First-principles data

With HSE06, we obtain for a neutral Cd-on-Au antisite in CsAuCdSe2 (C2/m) (30 atoms/cell) a calculated max. energy gap near E_F of 2.096 eV and a calculated gap between the highest occupied and lowest unoccupied levels of 0.000 eV.
Calculations on PtAgO2 (P2/m) with r2SCAN yield a shortest interatomic distance d_min of 2.021 angstrom.
Calculations on CaAgAuGeS4 (C2) with r2SCAN (remark: doubtful: the cell and its end members may not have kept one structure) yield a ΔH_mix relative to CaAg2GeS4 (I222) and CaAu2GeS4 (I222) of 5.658 meV per atom.
Calculations on a (100) thin film of HfTi2Al2 (thickness t ≈ 7 Å (ordered-cell indices), Ga substitution at the outermost Al sites) with PBEsol yield an electronic DOS in a window of about ±0.2 eV centered on the Fermi energy of 1.224 states/eV per atom.
With r2SCAN, we obtain for Sn2Sb3O10 (C2/m) a cell volume per atom of 13.4 A^3/atom.
Calculations on the (10-11) surface of Na4BaAs2 (R-3m) (12.8 Å film) with PBEsol yield an electron work function of 2.10 eV.
Calculations on the (11-20) surface of Ni2CuAl2 (P3m1) (7.9 Å film) with vdW-DF2 yield an electronic DOS in a window of about ±0.2 eV centered on the Fermi energy of 0.520 states/eV per atom.
With r2SCAN, we obtain for a neutral Bi self-interstitial in Zr6BiSb (Pm-3) (32 atoms per supercell, pure elements as reference) an E_form of 2.77 eV.